rutile GeO2:W (P42/mnm) with W_Ge on 6.25% of Ge sites, 2.2×10²¹ cm⁻³, periodic charge-neutral dopants, lattice of the undoped crystal from r2SCAN, site point group mmm, no spin-orbit coupling; DFT (r2SCAN) (remark: not checked against measurements; another form is close in energy, and other methods may prefer it; dopant states pin the Fermi level, so the carrier count is an estimate); first moment of the lowest majority-spin W d conduction-band level above the VBM: 2.85 eV; bottom of the lowest majority-spin W d level in the conduction band, above the valence band edge: 2.75 eV; lowest majority-spin W d CB resonance, upper edge above E_v: 2.90 eV; occupancy of the lowest majority-spin W d level in the conduction band: 96 %; W contribution to the lowest W d level in the conduction band, majority-spin channel: 69 %